Simulation summary

[r2SCAN] Ir5RhSi4 in C2/m, +2.4% biaxial strain in the (001) plane (remark: without LO-TO splitting): highest Γ-point phonon frequency = 450 cm^-1
[PET-OMAD-S (machine-learned potential)] Rb4H2ClBr in P2/m, at 6 GPa (remark: without LO-TO splitting): highest Γ-point phonon frequency = 905 cm^-1
[HSEsol] TiNbMoCu in F-43m, -1% biaxial strain in the (001) plane (remark: without LO-TO splitting): highest Γ-point phonon frequency = 248 cm^-1
[PBEsol] Ba3Ti2O6 in I4/mmm (remark: without LO-TO splitting): highest Γ-point phonon frequency = 563 cm^-1
[MACE-MPA-0 (machine-learned potential)] YScNi2Al4 in Amm2 (remark: without LO-TO splitting): highest Γ-point phonon frequency = 359 cm^-1
[r2SCAN] ZrAl2Ga in I4/mmm (remark: without LO-TO splitting): highest Γ-point phonon frequency = 305 cm^-1
[HSE06] Ca4Bi6O13 in Amm2, at 15 GPa (remark: without LO-TO splitting): highest Γ-point phonon frequency = 758 cm^-1
[r2SCAN] Sc2AlN3 in Immm (remark: without LO-TO splitting): highest Γ-point phonon frequency = 639 cm^-1
[Tersoff (force field)] Si5C3 in R3m, -1% uniaxial strain along [0001] (remark: without LO-TO splitting): highest Γ-point phonon frequency = 1189 cm^-1
[PBEsol] Mg2ZnP2 in P3m1 (remark: without LO-TO splitting): highest Γ-point phonon frequency = 359 cm^-1
[PET-OMAD-S (machine-learned potential)] LaSbO4 in Cmmm (remark: without LO-TO splitting): highest Γ-point phonon frequency = 695 cm^-1
[SevenNet-0+D3(BJ) (machine-learned potential)] BaMgPO4F in C2/c (remark: without LO-TO splitting): highest Γ-point phonon frequency = 993 cm^-1